* near-interface Ga_In plus H in an a-HfO₂/a-In₂O₃ stack, 3.1 Å deep in a-In₂O₃, measured from interface 1: r²SCAN (remark: one site in one model; the glass itself may hold the carrier; the same calculation in HSE06 missed its lab check) transition level above valence band of amorphous In2O3 (+3/+1) 0.59 eV